rutile-type beryllium difluoride
functional: DFT (PBEsol)
remark: doubtful: it includes the strain energy of another functional's geometry
formation energy per atom: -3.0 eV per atom
experiment: BeF2 (α (hexagonal, α-quartz type)): formation enthalpy -245.4 kcal/mol (298 K, calorimetry plus transition enthalpy)